DFT results

[r2SCAN+rVV10] CsRhTe₂ (space group R3̄m): G-modulus = 25 GPa, E-modulus = 65 GPa
[r2SCAN meta-GGA] barium pyroborate (space group P1̄): G-modulus = 18 GPa, E-modulus = 48 GPa